DFT results

compound, system, method, remark, average number of C neighbors around C, average number of Mo neighbors per C atom, average number of C neighbors per Mo atom, average number of Mo neighbors around Mo
non-crystalline Mo₂C, "without spin, neighbours within 0.45 Å of the summed covalent radii", r2SCAN, a learned potential made the glass, 0.02, 6.24, 3.12, 11.40